Calculated properties

## Cu2InBSe4 [#82]
DFT-r2SCAN results
static dielectric constant ε0: 11.8

## Y4N3 [#166]
DFT-r2SCAN results
λep⟨(ħω)²⟩: 284 meV²
ω_log (r2SCAN, with any SOC correction): 30.4 meV

## Cu2HgGeSeS3 [#8]
DFT-r2SCAN results
modulus of rigidity (G): 28 GPa
elastic modulus: 74 GPa

## BaZn2O3 [#71]
DFT-HSE06 results
ΔHf: -1.88 eV atom⁻¹

## B4 magnesium selenide
Slack's formula on r2SCAN+rVV10's elastic constants results
κL (Slack, 300 K): 2.2 W/(m K)

## triniobium aluminide [#194]
r2SCAN, from the Fermi surface results
average plasma frequency: 3.89 eV

## LaHg2Bi [P4/mmm]
DFT-r2SCAN results
cell volume per atom: 28.4 Å3/atom

## MgV2O5 [#63]
r2SCAN+U results
r2SCAN+U BTE phonon MFP at 50% thermal conductivity accumulation at 300 K: 29.3 nm
relative weight of four-phonon processes in the scattering of heat-conducting phonons at 300 K (r2SCAN+U Boltzmann transport): 20.0 %
enhancement of lattice thermal conductivity by isotopic purification at 300 K (r2SCAN+U): 0.3 %